DFT results

When ScSI in Pmmn, No. 59 is calculated with r2SCAN+rVV10, the E<sub>f</sub> is -1.88 eV per atom.
We ran DFT (r2SCAN) on Sc2Sn3Bi in I41/amd and found that its unscreened free-carrier plasma energy ħω_p is 4.05 eV, its lowest principal unscreened plasma frequency is 2.67 eV, its lowest volume plasmon energy E<sub>p</sub> is 14.41 eV, its quasi-static Q<sub>LSPR</sub> (−ε<sub>1</sub>/ε<sub>2</sub>) at 633 nm is 0.26, its percentage of solar radiation absorbed by an opaque slab is 35 % and its VLT (10 nm film) is 22 %.